Calculated properties

formula & symmetry & case & experiment & method & remark & result \\
\hline
CaCo2SiP & I4mm & - & - & DFT (r2SCAN) & - & volume 14 Å³ per atom \\
Sr$_2$SiO$_4$ & No. 70 & - & - & HISS & - & calculated smallest direct gap 6.817 eV \\
NiO & No. 225 & - & band gap 4.0 eV (NaCl type), ordered moment 1.77 μB (for Ni) & hybrid DFT (HSE06) & not the ground state & calculated widest gap near the Fermi level 3.074 eV; calculated gap between filled and empty levels 3.074 eV; largest spin moment on one atom 1.759 μB \\
thortveitite-type Sc2Ge2O7 & C2/m & Nb substituting for Ge, 1 in 6 & - & DFT (PBEsol) & - & substitution energy -1.4 eV \\
Mg$_3$Sc$_4$Rh(110) surface & No. 123 & thickness t = 11.5 Å & - & DFT (PBEsol) & doubtful & magnetic moment 0.0 μB per atom \\
Ge$_9$Si$_7$ & No. 160 & neutral Ge vacancy ($\mathrm{V_{Ge}}$) (site 6 of 9), Ge-rich case, periodic cell with 48 atoms & - & DFT (PBEsol) & doubtful & formation energy 2.1 eV \\
BaCuSeF(100) surface & No. 129 & thickness t = 4.2 Å & - & HISS+SOC & doubtful: it includes the strain energy of another functional's geometry & surface energy 0.5 J/m² \\
clinoenstatite-type MgGeO$_3$ & - & B substituting for Ge ($\mathrm{B_{Ge}}$), substitution level 1/8 & - & DFT (r2SCAN) & - & substitution energy 0.6 eV \\
Cd$_3$Hg$_3$S$_5$Te & No. 8 & In substituting for Hg ($\mathrm{In_{Hg}}$) (next to 4 S), substitution level 1/9 & - & hybrid DFT (HSE06) & - & calculated widest gap near the Fermi level 0.936 eV; calculated gap between filled and empty levels 0.000 eV \\
MgAu$_4$Zn$_2$Al(10-10) surface & No. 166 & thickness t = 6.5 Å & - & hybrid DFT (HSE06) & - & density of states within about 0.2 eV of the Fermi level 0.302 states/eV per atom \\
ilmenite-type ZnGeO3 & R-3 & Co substituting for Zn, 25% Co & - & WC & - & calculated gap between filled and empty levels 0.497 eV \\
AsTe2 & P-3m1 & (0001) surface, 10.9 Å film & - & hybrid DFT (HSE06) & - & calculated band gap 0.0 eV \\
tetragonal PdF$_2$ & - & - & - & DFT (PBEsol) & - & density of states within about 0.2 eV of the Fermi level 0.785 states/eV per atom \\
YPd3Au4 & Immm & (100) surface, 7.9 Å film & - & DFT (r2SCAN) & - & calculated band gap 0.0 eV \\
Rb$_3$RhH$_6$ & No. 225 & - & - & hybrid DFT (HSE06) & - & calculated widest gap near the Fermi level 4.530 eV; calculated gap between filled and empty levels 4.530 eV \\
La3Co3Bi & P63/m & (0001) surface, 10.6 Å film & - & hybrid DFT (HSE06) & - & work function 2.8 eV \\
WMo$_5$C$_3$ & No. 8 & neutral W vacancy ($\mathrm{V_{W}}$), 36-atom supercell & - & DFT (PBEsol) & - & density of states within about 0.4 eV of the Fermi level 0.490 states/eV per atom \\
TlCdAsBr$_6$(11-20) surface & No. 149 & thickness t = 10.4 Å & - & HISS+SOC & - & calculated smallest direct gap 4.076 eV \\
CdHgO$_2$ & No. 59 & - & - & mBEEF & doubtful: it includes the strain energy of another functional's geometry & energy of mixing from HgO and CdO in the Pnma structure 112.6 meV/atom \\
La$_2$Rh$_4$AuAs$_3$ & No. 115 & neutral Rh self-interstitial ($\mathrm{Rh_{i}}$), 30-atom supercell & - & hybrid DFT (HSE06) & doubtful: the average over energy may be far from the value at the Fermi level itself, and can even change the other way & density of states within about 0.4 eV of the Fermi level 0.374 states/eV per atom \\
ZnTe & - & Be substituting for Zn ($\mathrm{Be_{Zn}}$), substitution level 1/16 & undoped ZnTe (cubic, F-43m): band gap 2.25 eV (300 K) & DFT (r2SCAN) & - & calculated widest gap near the Fermi level 1.911 eV; calculated gap between filled and empty levels 1.911 eV \\
UV$_2$O$_6$(11-20) surface & No. 162 & thickness t = 7.4 Å & - & hybrid DFT (HSE06) & doubtful: it includes the strain energy of another functional's geometry & surface energy 0.8 J/m² \\
TlHBr$_2$ & - & (100)-oriented film, about 7 Å thick, orientation given in the ordered crystal's axes, with chlorine in place of the outermost bromine & - & hybrid DFT (HSE06) & - & electron affinity 2.9 eV \\
Ag$_4$Cu & - & (001)-oriented film, slab thickness ca. 9 Å, Miller indices {111} referred to the underlying cubic lattice & - & DFT (PBEsol) & - & density of states within about 0.2 eV of the Fermi level 0.315 states/eV per atom \\
RhPt$_3$Pd$_3$(0001) surface & No. 148 & thickness t = 9.0 Å & - & hybrid DFT (HSE06) & doubtful: it includes the strain energy of another functional's geometry & surface energy 1.6 J/m² \\
Ga$_3$Al$_4$P$_2$As$_5$ & No. 160 & neutral Al on the Ga site ($\mathrm{Al_{Ga}}$) (site 1 of 3), 56-atom cell, chemical potentials of the pure elements & - & r²SCAN+SOC & doubtful: it includes the strain energy of another functional's geometry & formation energy -0.4 eV \\
CdHg$_2$ZnTe$_4$ & No. 111 & neutral Hg on the Cd site ($\mathrm{Hg_{Cd}}$), 32-atom supercell & - & SOGGA & - & calculated gap between filled and empty levels 0.000 eV \\
MgCd5S6 & P3m1 & Te substituting for S (site 2 of 6), 1 in 18 & - & DFT (r2SCAN) & - & substitution energy 0.8 eV \\
Hf$_6$GeAs$_2$ & No. 189 & - & - & DFT (r2SCAN) & - & volume 19 Å³ per atom \\
ZrWC$_2$ & No. 143 & Hf substituting for Zr ($\mathrm{Hf_{Zr}}$) (6-fold site), substitution level 1/9 & - & DFT (r2SCAN) & - & substitution energy -0.1 eV \\
BaCa & R-3m & - & - & rev-vdW-DF2 & - & density of states within about 0.4 eV of the Fermi level 1.355 states/eV per atom \\
Nb$_2$CuCS$_2$(11-20) surface & No. 156 & thickness t = 8.3 Å & - & hybrid DFT (HSE06) & - & calculated band gap 0.0 eV \\